DFT results

At the r2SCAN level, TiNb2Ni9 (space group Pmmn) shows an enthalpy of formation of -0.32 eV atom⁻¹.
At the r2SCAN level, 15R-SiAlON (Al4SiO2N4) (space group R3m) shows a net magnetization of 0.00 μ_B/atom.